DFT results

BaNb$_2$O$_6$Ti$_2$ in P4/mmm was studied in HSE, where its net magnetic moment μ equals 0.00 μB/atom.
Within r²SCAN, TaCoB in P-62m is found to have a net magnetic moment μ of 0.00 μB/atom.